With WC, we obtain for Re incorporated on the Fe sublattice (Re(Fe)) in alpha-BiFeO3 (1-in-8 replacement) (remark: doubtful: it includes the strain energy of another functional's geometry) a ΔE_sub of 0.88 eV.
Calculations on P incorporated on the Se sublattice (P(Se)) (site 2 of 2) in Ca2MgSe3 (Immm) (1-in-15 replacement) with HSE06 (remark: doubtful: it includes the strain energy of another functional's geometry) yield a ΔE_sub of 3.51 eV.
Calculations on B incorporated on the Si sublattice (B(Si)) in SiTe2 (C2/c) (1-in-12 replacement) with PET-MAD-S 1.6+D3(BJ) (machine-learned potential) yield a ΔE_sub of 1.53 eV.
With HSE06, we obtain for W incorporated on the Ta sublattice (W(Ta)) (site 2 of 2) in Ta3Ti2VC6 (P-1) (1-in-6 replacement) a ΔE_sub of 1.68 eV.
With r2SCAN+rVV10, we obtain for Nb incorporated on the Mo sublattice (Nb(Mo)) in Na3MoCl6 (P-31c) (1-in-4 replacement) (remark: doubtful: the run may have ended in a false, metastable or unconverged electronic or spin state) a ΔE_sub of -0.81 eV.
Calculations on Ti substituting for Mg in post-perovskite MgGeO3 (Cmcm) (1 in 6) with PBEsol yield a ΔE_sub of 1.62 eV.
With LDA, we obtain for Cu substituting for Ni (site 4 of 4) in TiMoNi4Si9 (Cm) (1 in 12) (remark: doubtful: it includes the strain energy of another functional's geometry) a ΔE_sub of 1.83 eV.
Calculations on Ta incorporated on the Ge sublattice (Ta(Ge)) (7-fold site) in Pt3Ge2 (Cmcm) (1-in-12 replacement) with HSE06 yield a ΔE_sub of 0.59 eV.
Calculations on Hg incorporated on the Zn sublattice (Hg(Zn)) (site 2 of 3) in CsCdZn3As3 (Pmm2) (1-in-12 replacement) with PET-OMat-S+D3(BJ) (machine-learned potential) yield a ΔE_sub of 0.70 eV.
With PET-OMAD-S (machine-learned potential), we obtain for S incorporated on the P sublattice (S(P)) (6-fold site) in TiCo6P4 (P-6m2) (1-in-12 replacement) a ΔE_sub of 0.75 eV.
With PBEsol, we obtain for Si substituting for Ge in HfGe (Fm-3m) (1 in 16) a ΔE_sub of 0.09 eV.
With OFR2, we obtain for As incorporated on the Se sublattice (As(Se)) in ZrPtS2Se2 (P-3m1) (1-in-8 replacement) (remark: doubtful: it includes the strain energy of another functional's geometry) a ΔE_sub of 0.94 eV.
Calculations on Li incorporated on the Mg sublattice (Li(Mg)) (8-fold site) in Mg4Au5Cu (P4/mmm) (1-in-16 replacement) with PBEsol yield a ΔE_sub of 0.12 eV.
Calculations on Se substituting for S in Cs3RbS2 (P-4m2) (1 in 16) with LDA (remark: doubtful: it includes the strain energy of another functional's geometry) yield a ΔE_sub of 0.13 eV.
Calculations on Cl substituting for Se (site 1 of 3) in monoclinic As2Se3 (P21/c) (1 in 24) with PET-OMat-S+D3(BJ) (machine-learned potential) yield a ΔE_sub of -0.45 eV.
With r2SCAN+D4, we obtain for Cu incorporated on the Ag sublattice (Cu(Ag)) in AgNO3 (R-3c) (1-in-6 replacement) (remark: doubtful: it includes the strain energy of another functional's geometry) a ΔE_sub of 0.08 eV.
Calculations on As incorporated on the P sublattice (As(P)) (next to 3 Hf, 1 Sc and 2 Y) in YScHf2P4 (P2/m) (1-in-16 replacement) with TM (remark: doubtful: it includes the strain energy of another functional's geometry) yield a ΔE_sub of 0.43 eV.
Calculations on Cl incorporated on the S sublattice (Cl(S)) (site 3 of 3) in HfZrS3Te (P-3m1) (1-in-18 replacement) with MS0 (remark: doubtful: it includes the strain energy of another functional's geometry) yield a ΔE_sub of 0.03 eV.
With r2SCAN-L, we obtain for Ag incorporated on the Cu sublattice (Ag(Cu)) in TaNb4Cu4Si4 (I4/m) (1-in-8 replacement) (remark: doubtful: it includes the strain energy of another functional's geometry) a ΔE_sub of 1.08 eV.
With r²SCAN, we obtain for Zn substituting for Sn in MgCu4Sn (F-43m) (1 in 4) a ΔE_sub of 0.50 eV.
With vdW-DF, we obtain for P incorporated on the O sublattice (P(O)) (next to 4 Lu) in Lu2Ir2O7 pyrochlore (1-in-28 replacement) (remark: doubtful: it includes the strain energy of another functional's geometry) a ΔE_sub of 8.68 eV.
With PET-OMat-S (machine-learned potential), we obtain for Se incorporated on the S sublattice (Se(S)) (site 2 of 4) in Mg3Zn3S4Te2 (P3m1) (1-in-12 replacement) a ΔE_sub of 0.07 eV.
Calculations on As incorporated on the Te sublattice (As(Te)) in Mo3S3Se2Te (P3m1) (1-in-4 replacement) with rVV10 yield a ΔE_sub of 0.16 eV.
Calculations on Ce incorporated on the Ca sublattice (Ce(Ca)) in CaAl2O4 (P2_1/m) (1-in-4 replacement) with HSE06 (remark: doubtful: it includes the strain energy of another functional's geometry) yield a ΔE_sub of 1.16 eV.